Calculated properties

Q: What does LDA give for the (110) surface of ordered Sc0.5In0.25Ga0.25N in P4/mmm (11.2 Å thick film) (remark: doubtful: it includes the strain energy of another functional's geometry)?
A: The surface energy is 1.16 J/m2.

Task: estimate the PBEsol result for the (100) surface of Al4 Cu1 Ru1 in I422 (8.9 Å thick film).
Answer: surface energy 1.84 J/m2

Q: What does optB88-vdW give for the (11-20) surface of I1 Mg1 P1 Zn1 in P3m1 (6.4 Å thick film) (remark: doubtful: it includes the strain energy of another functional's geometry)?
A: The surface energy is 0.52 J/m2.

Q: What does PET-OMat-S (machine-learned potential) give for the (110) surface of Co1 Ni2 Pd2 in I4mm (3.7 Å thick film)?
A: The surface energy is 1.82 J/m2.

Task: estimate the PBEsol result for the (110) surface of ordered Sb2Se1.5Te1.5 in P-1 (10.5 Å thick film) (remark: doubtful: the cells may differ in a second way, such as a distortion that only some of them made, so their differences needn't come from the stated change).
Answer: surface energy 0.40 J/m2

Q: What does PBE give for the (100) surface of B2 Fe1 Ni1 in Pmn21 (7.7 Å thick film) (remark: doubtful)?
A: The surface energy is 2.98 J/m2.

Task: estimate the PET-MAD-S 1.6 (machine-learned potential) result for the (001) surface of N5 Ti4 V1 in Immm (14.8 Å thick film).
Answer: surface energy 2.96 J/m2

Q: What does PBE give for the (010) surface of M'-type yttrium tantalate (16.6 Å thick film)?
A: The surface energy is 0.58 J/m2.

Q: What does SevenNet-l3i5 (machine-learned potential) give for the (11-20) surface of ordered Ga0.6Al0.4P in R3m (7.8 Å thick film)?
A: The surface energy is 0.78 J/m2.

Q: What does LDA give for the (001) surface of Al4 Co1 La1 in Pmma (13.8 Å thick film) (remark: doubtful: it includes the strain energy of another functional's geometry)?
A: The surface energy is 1.31 J/m2.

Task: estimate the PW91 result for the (10-10) surface of hcp palladium (4.7 Å thick film) (remark: doubtful: it includes the strain energy of another functional's geometry).
Answer: surface energy 1.30 J/m2
In the lab, Pd (fcc, Fm-3m) shows a mean surface energy of 2.1 J/m².

Task: estimate the r²SCAN+D3(BJ)-ATM result for the (001) surface of Li2TiF6 in P42/mnm (4.5 Å film).
Answer: surface energy 0.43 J/m2

Q: What does PBE give for the (010) surface of C1 N1 Nb2 in C2/m (6.3 Å thick film)?
A: The surface energy is 2.54 J/m2.

Q: What does PBE give for the (010) surface of Ge1 O4 Zr1 in Cmmm (13.4 Å thick film) (remark: doubtful: it includes the strain energy of another functional's geometry)?
A: The surface energy is 0.91 J/m2.

Task: estimate the PBE result for the (10-10) surface of Al1 In1 S3 in R-3 (3.7 Å thick film).
Answer: surface energy 0.11 J/m2

Task: estimate the SevenNet-l3i5 (machine-learned potential) result for the (0001) surface of corundum-type gallium oxide (9.0 Å thick film).
Answer: surface energy 0.85 J/m2